{"compound": "Y6ScGaN8", "space_group": "P2/m", "system": "-1.5% biaxial strain in the (001) plane", "method": "MACE-MPA-0 (machine-learned potential)", "energy relative to the unstrained cell [meV/atom]": 7.115, "mean in-plane stress, positive in tension [GPa]": -5.657}
{"compound": "Mg2O3Zn", "space_group": "P-3m1", "method": "SCAN", "remark": "doubtful: it includes the strain energy of another functional's geometry", "formation energy [eV per atom]": -2.57}
{"compound": "BeCl6GeKNa", "space_group": "R3", "system": "+2% biaxial strain in (0001), no Poisson relaxation", "method": "HSE", "computed smallest direct gap [eV]": 5.347, "energy relative to the unstrained cell [meV/atom]": 1.682, "mean in-plane stress, positive in tension [GPa]": 0.523}
{"compound": "NpCuAsO", "space_group": "P4/nmm", "method": "GGA-PBEsol", "formation energy [eV per atom]": -1.41}
{"compound": "Ba2O6SnTi", "space_group": "P4/mmm", "method": "PBEsol0", "computed band gap [eV]": 4.93}
{"compound": "Mo3O16WZr2", "space_group": "P1", "method": "TPSS", "computed smallest direct gap [eV]": 3.154}
{"compound": "FeLuNO", "space_group": "P4/mmm", "system": "magnetic ordering: 90° spiral", "method": "HSE", "magnetic moment [μB per atom]": 0.00}
{"compound": "AlBa2Zn", "space_group": "Imm2", "system": "-2.25% biaxial strain in (100), no Poisson relaxation", "method": "r²SCAN", "remark": "doubtful: the k-mesh, or the interpolation on it, may be too coarse", "shortest distance from Zn to its first shell of neighbours [Å]": 2.546, "longest distance from Zn to its first shell of neighbours [Å]": 2.546}